First-principles data

We ran r²SCAN+rVV10 on the reaction Ru(cymene)(chd) → C16H21Ru* + H* (by C-H scission; Ru(cymene)(chd) = (1,3-cyclohexadiene)(p-cymene)ruthenium) on O-covered TiN(111) (1 ML O in the sites the next N layer would occupy), 1/3 of the O carrying H (0.93 nm² periodic slab model) (remark: not checked against measurements) and found that its reaction energy to the adsorbed products, relative to the separated reactants is 0.72 eV. We ran HSE06-D3(BJ)//r²SCAN+rVV10 on MoO2Cl2 adsorbed on a full inhibitor layer of phenol (bound by phenol + OH* → C6H5O* + H2O; 4.1 per nm²), less one molecule per cell, on a-SiO2 with a surface OH coverage of 4.1 per nm² (1.45 nm² periodic slab model) (remark: not checked against measurements; one patch of a glass that a learned potential made; the slab has a lower form) and found that its ΔE_ads for the molecularly adsorbed state (negative = stable) is -0.66 eV. We ran transition-state theory on rev-vdW-DF2//r²SCAN+rVV10 on the reaction [C6H6N]* + SiH3(NSi2H6) → NSi2H6* + [C6H6N]SiH3 at a full inhibitor layer of aniline (bound by aniline → C6H6N* + ½ H2; 5.4 per nm²), less one molecule per cell, on bare copper(111) (1.48 nm² surface unit cell, gas-phase pressure of 10 Pa) (remark: not checked against measurements; a higher saddle may lie on the way; from a constrained structure, not a true saddle; the top may be a constrained point on the way into the layer; with estimated vibrations) and found that its log10(k/s⁻¹) from the adsorbed state at 250 °C is -10.5. We ran optB88-vdW//r²SCAN+rVV10 on the reaction Ru(tmm)(CO)3 → Ru(tmm)(CO)2* + CO* (Ru(tmm)(CO)3 = tricarbonyl(trimethylenemethane)ruthenium) at a full inhibitor layer of benzoic acid (bound by PhCOOH → C7H5O2* + ½ H2; 1.9 per nm²), less one molecule per cell, on bare ruthenium(0001) (1.57 nm² periodic slab model) (remark: not checked against measurements) and found that its reaction energy to the adsorbed products, relative to the separated reactants is -3.49 eV.